First-principles data

PBE gives RhCo3 in Cmmm a net moment of 1.43 μB per atom.
PBE+D2 gives Ge2VSbSe5 in P3m1 a net moment of 0.22 μB per atom.
LDA gives BaSrCoNiO5 in Pmmm (at 2 GPa) a net moment of 0.40 μB per atom.
PBE+U predicts that NaGeVO5 in C2/c has a net moment of 0.00 μB per atom.
PBE gives Co7P5Sb2 in Cmc21 a net moment of 0.00 μB per atom.
LDA predicts that NiPSe3 in R3 (ε_biax = +1.5% in the (0001) plane) has a net moment of 0.00 μB per atom.
PBEsol+U gives LiCoF4 in P2_1/c (-3% strain applied along the [100] axis) (remark: not the ground state) a net moment of 0.67 μB per atom.
r2SCAN gives WVS3Se in P3m1 (+3% uniaxial strain along [11-20]) a net moment of 0.16 μB per atom.
r2SCAN gives HfNb2VO8 in Cmmm (+1.6% strain applied along the [001] axis) a net moment of 0.25 μB per atom.
r2SCAN gives Ca3V2O5F2 in I4/mmm a net moment of 0.00 μB per atom.
optB88-vdW+U predicts that MgMnC2O6 in R-3 has a net moment of 0.50 μB per atom.
MS2 gives CuNiMn4O8 in F-43m a net moment of 0.71 μB per atom.
LDA predicts that cubic VN (same cell size and shape as TiN) has a net moment of 0.00 μB per atom.
r2SCAN gives Ag6CuCrF12 in R-3 a net moment of 0.05 μB per atom.
BLYP gives Co5Pd in R32 (-1% strain applied along the [1-100] axis) a net moment of 1.43 μB per atom.
PBE gives Pd2RuCoGe2 in P-6m2 a net moment of 0.05 μB per atom.